We ran BEEF-vdW on gadolinium orthoniobate (GdNbO4) (space group I41/amd) and found that its total magnetic moment per atom is 1.2 μ_B/atom.

When Na3GaH6 (space group Fm-3m) is calculated with HSE06, the ρ is 2.047 g/cm³, the mean nearest-neighbor separation is 1.996 Å, the length of lattice vector a is 7.773 Å and the mean interatomic distance between sodium and its 6 nearest neighbouring atoms is 2.545 Å.

We ran TASK on a Va_In^× center in ScCo2In (space group P4/mmm) (32-atom simulation cell) and found that its density of states N(E) averaged over approximately EF ± 0.4 eV is 0.721 states/eV per atom.

We ran r2SCAN-L on a Pd_Sc^× center in Sc3Pd2Al3Si (space group P31m) (54-atom simulation cell) and found that its density of states N(E) averaged over approximately EF ± 0.4 eV is 0.448 states/eV per atom.

When a Va_Co^× center (next to 8 Co and 4 Ir) in TiIrCo6 (space group P4/mmm) (32-atom simulation cell) is calculated with r²SCAN (remark: doubtful), the average outward displacement of the defect's nearest neighbors is -0.031 Å and the maximum displacement of a host atom from its unrelaxed position is 0.092 Å.

We ran GGA-PBEsol on N substituting for O (site 3 of 4) in YScTi2O7 (space group C2) (4.76% N) and found that its total spin magnetic moment of the cell is 1 Bohr magnetons and its maximum local spin moment is 0.512 Bohr magnetons.

When a Te_Se^× center in a sheet of Te2As2Se (60 atoms per supercell, pure elements as reference) is calculated with vdW-DF3-opt2 (remark: doubtful: it includes the strain energy of another functional's geometry), the ΔEf is 0.4 eV.

When the (010) surface of ThZrTiO6 (space group Cm) (3.9 Å slab) is calculated with GGA-PBEsol, the IP is 6.8 eV.

When a Hf_In^× center (next to 4 Hf, 2 In and 6 Ti) in Hf2Ti4In3 (space group C2/m) (27 atoms per supercell, pure elements as reference) is calculated with GGA-PBEsol, the ΔEf is 0.8 eV.

When Rb3TaS2Se2 (space group Fmm2) is calculated with MACE-MPA-0 (machine-learned potential), the G_Hill is 6.25 GPa, the polycrystalline Young's modulus (Hill) is 16.50 GPa, the ν_VRH is 0.320, the longitudinal wave speed cL in a polycrystal is 2.483 km/s, the transverse elastic wave velocity in the polycrystal is 1.277 km/s and the elastic-constant Debye temperature TD is 129.3 K.

We ran PET-OMAD-S (machine-learned potential) on a Va_As^× center (site 6 of 8) in In3Ga5As8 (space group R3m) (48 atoms per supercell, pure elements as reference) (remark: doubtful) and found that its ΔEf is 2.8 eV.

We ran GGA-PBEsol on MoW8Ir3Pt3Al9 (space group P1) and found that its density of states N(E) averaged over approximately EF ± 0.4 eV is 0.723 states/eV per atom and its alloy formation enthalpy from the P3 parent compounds Mo3IrPtAl3 and W3IrPtAl3 is 0.430 meV atom⁻¹.

When a Mn_Nb center in NbAu2 (space group P6/mmm) (site fraction 1/9) is calculated with HSE12s, the density of states N(E) averaged over approximately EF ± 0.4 eV is 0.311 states/eV per atom, the spin polarisation in the vicinity of the Fermi level is 6.30 % and the maximum local spin moment is 4.653 Bohr magnetons.

When the (110) surface of Y2ZnIn (space group P4/mmm) (12.7 Å film) is calculated with LDA (VWN), the computed VBM–CBM gap is 0.0 eV.

We ran OFR2 on the (10-10) surface of Sc3Pd2In3 (space group P-62m) (19.2 Å film) and found that its computed VBM–CBM gap is 0.0 eV.

We ran HSE06 on the (001) surface of Ta2Cr (space group I4/mmm) (14.5 Å slab) and found that its computed VBM–CBM gap is 0.0 eV.